Formula & System & Method & Remark & Energy of the transition state less that on the clean surface, both relative to the gas [eV] \\
\hline
the reaction TiBr4* → TiBr3* + Br* on Al-terminated γ-TiAl(110) precovered with 8.8 CH3 per nm² & 1.37 nm² cell & RPBE//rev-vdW-DF2 & the surface itself rearranges; counts from the reactant's rearranged layer; the top may be too high, as its layer is in a higher form than the reactant's; the search may have missed a lower arrangement of the layer; may include a further rebuilding of the surface; the layer is metastable; only an estimate, as no saddle converged; it binds differently on the clean surface & 2.41 \\